[PBEsol] hexagonal CdZn5 (P-6m2, No. 187): formation enthalpy = 0.06 eV per atom
[r2SCAN] tetragonal AlLiLu2 (P4/mmm, No. 123): formation enthalpy = -0.16 eV per atom